Compound  Symmetry  Functional  Formation energy from the elements [eV/atom]
Y3SnC  Pm-3m  r2SCAN+rVV10  -0.81
Cd(SH)Br  Pmn21  r2SCAN+rVV10  -0.67
orthorhombic neodymium orthochromite  -  HSE06  -3.01
KSr23Zr4O32  Cmmm  r2SCAN0  -3.08
ZrSb  P213  r2SCAN  -0.80
Ga2TiO5  Cmcm  r2SCAN  -2.50
Ti2RhAl  I4/mmm  r2SCAN  -0.59
PrMoN2  Pnma  r2SCAN  -1.06
PdZn3  I4/mmm  r2SCAN  -0.38
HfFeSi  Pnma  PBEsol  -0.83
Be8Si8Sb15N  C2  HSE06  0.04
Ac2RuO6  P212121  r2SCAN  -2.53
Mn3Pt  P63/mmc  r2SCAN  -0.46
Pt5Ge2  C2/c  PBEsol  -0.35
Rb2TiTe3O12  R-3m  r2SCAN  -1.71
Er3InSe2  Immm  r2SCAN  -1.51